First-principles data

Compound	Space group	Case	Method	Remark	Result
palmierite-type Nb₂Ba₃O₈	-	Hf_Ba defect (4-fold site), site fraction 1/6	LDA	doubtful: the moment doesn't fit the electron count, so bands are partly filled on this k-mesh	net spin moment of the cell 1.001 μB; largest spin moment on one atom 0.627 μB
tetragonal Pd₂La₂Ge (101) surface	P4/mbm	film thickness 10.6 Å	rev-vdW-DF2	doubtful: it includes the strain energy of another functional's geometry	surface energy 1.2 J/m²
tetragonal Co₃Si	I4/mcm	Zn_Si defect, site fraction 1/8	PET-OMat-S (machine-learned potential)	-	substitution energy 2.0 eV
NiAs-type MgTe	P63/mmc	(11-20) surface, 6.3 Å film	HSE12s	-	ionization energy 5.9 eV
rhombohedral InBiF₆	R3̄	-	PBEsol	-	theoretical band gap 4.0 eV
monoclinic Zr₅Hf₂C₃N₄	Cm	v_Zr[0] defect (site 2 of 5), periodic cell with 42 atoms	PBEsol	-	density of states within about 0.4 eV of the Fermi level 0.241 states/eV per atom
trigonal SnPbMgSe₃ (112̄0) surface	P3m1	film thickness 6.2 Å	revTPSS	doubtful: it includes the strain energy of another functional's geometry	surface energy 0.5 J/m²
orthorhombic ordered In₀.₅Ga₀.₅As (010) surface	Pmc2₁	film thickness 21.6 Å	PBEsol	-	electron affinity 4.4 eV
monoclinic As₄Se₃SBr₄	Cm	-	rVV10	-	formation energy -0.4 eV per atom
monoclinic TaTe₃	P2₁/m	v_Ta[0] defect (site 1 of 2), supercell of 32 atoms, under tantalum-rich conditions	rVV10	-	formation energy 1.9 eV
monoclinic Hg₃SSe₂	Cm	In_Hg defect (next to 1 S and 3 Se), site fraction 1/18	r2SCAN	-	lattice constant a 7.504 Å; lattice constant b 13.00 Å; lattice constant c 7.026 Å; mean distance from the doped site to its 4 nearest neighbours 2.601 Å; change in volume per atom 0.679 %
tetragonal ordered Ga₀.₂Al₀.₈N (110) surface	I4/m	film thickness 18.3 Å	HSE06	-	mean distance to the nearest neighbour 1.963 Å; distance between the film's outermost nuclei 17.51 Å; shortest distance between two atoms 1.821 Å
hexagonal Zn₄Mg₆Ba	P6̄m2	v_Mg[0] defect (11-fold site), 33-atom supercell, elemental reference states	LDA	doubtful: it includes the strain energy of another functional's geometry	formation energy 1.8 eV
BaIn3Bi	I4mm	(100) surface, 4.9 Å film	r2SCAN	doubtful: the cells may differ in a second way, such as a distortion that only some of them made, so their differences needn't come from the stated change	surface energy 0.4 J/m²
cubic InPdPtCa (110) surface	F4̄3m	film thickness 9.4 Å	HSE06	doubtful: it includes the strain energy of another functional's geometry	surface energy 0.5 J/m²
triclinic LaSeO₃F	P1̄	-	r2SCAN	-	volume 19 Å³ per atom
rhombohedral Ga₂RuSc₄Mg	R3̄m	Ga_Ru[0] defect, periodic cell with 32 atoms	HISS	-	density of states within about 0.4 eV of the Fermi level 0.300 states/eV per atom
rhombohedral ordered In₀.₇₅Ga₀.₁₂₅Al₀.₁₂₅P	R3m	-	LDA	-	theoretical widest gap near the Fermi level 0.432 eV; theoretical gap between filled and empty levels 0.432 eV
Rb3OI	P63/mmc	(11-20) surface, 11.6 Å film	PBEsol	-	ionization energy 1.8 eV
hexagonal In₃Ag₂RhLa₃	P6̄2m	-	HSE06	doubtful: it includes the strain energy of another functional's geometry	formation energy -0.6 eV per atom
rhombohedral ordered Al₁.₅In₀.₅Ge₂O₇	R3̄m	-	HSE06	-	density 5.654 g/cm³; mean distance to the nearest neighbour 1.891 Å; lattice constant a 6.712 Å; lattice constant c 16.04 Å; mean distance from In to its 2 nearest neighbours 2.208 Å; mean distance from Al to its 2 nearest neighbours 1.993 Å
orthorhombic Ni₂SrGe₂	Fmmm	-	r2SCAN	-	volume 18 Å³ per atom
orthorhombic MgCa₂O₃ (001) surface	Immm	film thickness 9.8 Å	MS-PBEl	doubtful: it includes the strain energy of another functional's geometry	surface energy 1.4 J/m²
Mg14InBi	P-6m2	Ag substituting for Mg (next to 1 Bi, 1 In and 10 Mg), 1 in 42	GAM	doubtful	density of states within about 0.4 eV of the Fermi level 0.442 states/eV per atom
cubic ZrMg₂O₄	Fd3̄m	Mg_Zr[0] defect, 28-atom supercell, elemental reference states	r2SCAN	-	formation energy 7.9 eV
ordered MoSe₁.₆Te₀.₄	-	Te_Se[0] defect (site 4 of 8) in a sheet, 30-atom supercell, elemental reference states	PET-OMAD-S (machine-learned potential)	-	formation energy 0.7 eV
ordered Mg₀.₅Zn₀.₅Sn₂O₃	-	Mg_Sn[0] defect (site 3 of 4) in a sheet, 36-atom supercell, elemental reference states	vdW-DF2	doubtful: it includes the strain energy of another functional's geometry	formation energy -2.5 eV
BeCuSeTe	Cc	-	rSCAN	-	theoretical band gap 0.0 eV
K2SrSnBr6	R3	neutral Br vacancy (site 1 of 2), 30-atom cell, from the pure elements	PBEsol+D3(BJ)	doubtful: it includes the strain energy of another functional's geometry	formation energy 4.0 eV
orthorhombic Mo₂Nb₂Zr	Cmcm	-	HSE06	-	density of states within about 0.2 eV of the Fermi level 0.947 states/eV per atom
monoclinic CoFe₃Mn (010) surface	Cm	film thickness 3.9 Å	HSE06	-	magnetic moment 2.9 μB per atom
rhombohedral CrScS₃	R3̄	Hf_Sc defect, site fraction 1/6	LDA	-	net spin moment of the cell 18.99 μB; largest spin moment on one atom 2.948 μB